When tetragonal SnAgPt6 in P4/mmm is calculated with DFT-r2SCAN, the field gradient Vzz (Ag) is 0.95 ×10²¹ V/m², the field gradient's asymmetry (Ag) is 0.00, the field gradient Vzz (Sn) is -2.20 ×10²¹ V/m² and the field gradient's asymmetry (Sn) is 0.00.
When tetragonal ZnRh2Ti in P4/mmm is calculated with DFT-r2SCAN, the plasma frequency is 2.55 eV, the rms Fermi velocity is 5.34 ×10⁵ m/s, the resistivity times mean free path is 42.3 ×10⁻¹⁶ Ω m², the lowest plasma frequency is 2.33 eV, the highest plasma frequency is 2.95 eV and the resistivity times mean free path along best axis is 32.3 ×10⁻¹⁶ Ω m².
We ran DFT-r2SCAN on SrCaRhCu in Amm2 and found that its interband ε2 (0.5 eV) is 52, its interband ε2 (0.75 eV) is 41, its interband ε2 (1 eV) is 27, its interband ε2 (1.25 eV) is 20, its interband ε2 (1.5 eV) is 20 and its interband ε2 (2 eV) is 13.
When orthorhombic AuPd6Mn5 in Immm is calculated with DFT-r2SCAN, the nearest neighbours (Mn–Pd) is 2.66 Å and the nearest neighbours (Pd–Au) is 2.80 Å.